{"formula": "orthorhombic Sn2GeSiO8", "sg": "Cmm2, no. 35", "xc": "DFT (LDA)", "CBM effective mass [mₑ]": 0.25}
{"formula": "monoclinic GeSi2O6", "sg": "C2, no. 5", "case": "(001) plane strained biaxially by +2.4%, remaining dimensions unchanged", "xc": "DFT-PBE", "CBM effective mass [mₑ]": 0.55}
{"formula": "orthorhombic AlB2N3", "sg": "Cmc21, no. 36", "case": "(010) biaxial strain, ε = +0.8%", "xc": "DFT-r2SCAN", "CBM effective mass [mₑ]": 0.86}
{"formula": "monoclinic Sn2Ge2SSe3", "sg": "Pm, no. 6", "case": "+1.5% [001]/[100] shear strain", "xc": "r2SCAN+rVV10", "CBM effective mass [mₑ]": 0.32}
{"formula": "monoclinic WMo3O12", "sg": "Pm, no. 6", "xc": "r2SCAN+rVV10", "CBM effective mass [mₑ]": 0.88}
{"formula": "orthorhombic In5P2As3", "sg": "Imm2, no. 44", "xc": "DFT-r2SCAN", "CBM effective mass [mₑ]": 0.03}
{"formula": "AlInGa6As8", "sg": "I-42m", "case": "-0.5% uniaxial strain along [100]", "xc": "DFT (LDA)", "CBM effective mass [mₑ]": 0.03}
{"formula": "monoclinic MgCd3Zn3O7", "sg": "Cm, no. 8", "case": "uniaxial [001] strain of +1.6%", "xc": "revPBE+D3", "CBM effective mass [mₑ]": 0.13}
{"formula": "CuAlCl2Br2", "sg": "Cm", "case": "-1% uniaxial strain along [010]", "xc": "PBE+D3(BJ)", "CBM effective mass [mₑ]": 0.39}
{"formula": "monoclinic SnGeSi2O8", "sg": "P2/m, no. 10", "xc": "DFT-PBEsol", "CBM effective mass [mₑ]": 0.30}
{"formula": "rhombohedral BaAl2TiO6", "sg": "R32, no. 155", "xc": "DFT-PBEsol", "CBM effective mass [mₑ]": 0.99}
{"formula": "monoclinic Hf4ZrO10", "sg": "C2/m, no. 12", "xc": "DFT-PBE", "remark": "doubtful", "CBM effective mass [mₑ]": 1.21}
{"formula": "Mg4TiN4", "sg": "P-43m", "xc": "revPBE", "CBM effective mass [mₑ]": 3.13}
{"formula": "lithium niobite (LiNbO2)", "xc": "DFT (LDA)", "remark": "doubtful", "CBM effective mass [mₑ]": 1.68}
{"formula": "rhombohedral ScBi2FeO6", "sg": "R3, no. 146", "xc": "LAK", "remark": "doubtful", "CBM effective mass [mₑ]": 4.00}
{"formula": "cubic GeC7", "sg": "P-43m, no. 215", "case": "(001) biaxial strain, ε = -0.5%", "xc": "GFN1-xTB (tight binding)", "CBM effective mass [mₑ]": 0.57}
{"formula": "monoclinic Mg5CdO6", "sg": "C2/m, no. 12", "case": "(001) biaxial strain, ε = +1.5%", "xc": "DFT-PBE", "CBM effective mass [mₑ]": 0.32}
{"formula": "cristobalite-like BPO4", "case": "-1.5% axial strain along [110] at fixed cross-section", "xc": "RPBE", "CBM effective mass [mₑ]": 0.59}
{"formula": "orthorhombic GeSiO4", "sg": "Ima2, no. 46", "case": "under 3 GPa pressure", "xc": "revTPSS", "CBM effective mass [mₑ]": 0.52}
{"formula": "monoclinic CdV2O6", "sg": "C2/m, no. 12", "case": "with the lattice vectors of ZnV2O6", "xc": "LAK", "CBM effective mass [mₑ]": 7.19}
{"formula": "monoclinic TaVO5", "sg": "P21/m, no. 11", "case": "(001) biaxial strain, ε = -1.2%", "xc": "DFT-PBE", "CBM effective mass [mₑ]": 2.30}
{"formula": "monoclinic YNbO4", "sg": "P21, no. 4", "case": "(001) plane strained biaxially by -3%, remaining dimensions unchanged", "xc": "TPSS", "remark": "doubtful", "CBM effective mass [mₑ]": 1.31}
{"formula": "Ge4SnSiN8", "sg": "R3m", "case": "+1% biaxial strain in the (0001) plane", "xc": "DFT-r2SCAN", "CBM effective mass [mₑ]": 0.46}
{"formula": "Ga2Al3As5", "sg": "R3m", "xc": "DFT (LDA)", "CBM effective mass [mₑ]": 0.07}
{"formula": "In2GaAlS5O", "sg": "Cm", "case": "-1.2% uniaxial strain along [010]", "xc": "optB88-vdW", "CBM effective mass [mₑ]": 0.18}
{"formula": "natrite (Na2CO3)", "xc": "mBJ", "CBM effective mass [mₑ]": 3.81}
{"formula": "orthorhombic NaCs3H4", "sg": "Pmmm, no. 47", "xc": "DFT (LDA)", "CBM effective mass [mₑ]": 0.40}
{"formula": "CdPbZr2S6", "sg": "Pmm2", "xc": "DFT-r2SCAN", "remark": "doubtful", "CBM effective mass [mₑ]": 0.50}
{"formula": "monoclinic ZrGeSi2O8", "sg": "C2, no. 5", "xc": "DFT-PBEsol", "CBM effective mass [mₑ]": 0.66}
{"formula": "tetragonal Mg2SnSiN4", "sg": "I-4, no. 82", "case": "uniaxial [001] strain of +0.8%", "xc": "DFT-PBE", "CBM effective mass [mₑ]": 0.25}
{"formula": "trigonal W3MoS2Se6", "sg": "P3m1, no. 156", "xc": "PBE+D3(BJ)", "remark": "doubtful", "CBM effective mass [mₑ]": 0.72}
{"formula": "tetragonal NaMn2InSe4", "sg": "I-42m, no. 121", "xc": "optB88-vdW", "remark": "doubtful", "CBM effective mass [mₑ]": 1.53}